1. Y2AuAg3 (P4mm): SevenNet-0 (machine-learned potential) elastic constant C44 20.81 GPa, polycrystalline Poisson's ratio ν (Hill average) 0.377, longitudinal sound speed in the polycrystalline material 3.387 km s⁻¹, shear sound speed (polycrystalline) 1.504 km s⁻¹, Debye characteristic temperature from elastic data 181.0 K
2. Hf2CS (P6_3/mmc, No. 194), on the lattice of Hf2CSe: PET-MAD-S 1.6 (machine-learned potential) elastic constant C44 106.9 GPa, polycrystalline Poisson's ratio ν (Hill average) 0.182, longitudinal sound speed in the polycrystalline material 5.184 km s⁻¹, shear sound speed (polycrystalline) 3.232 km s⁻¹, Debye characteristic temperature from elastic data 422.8 K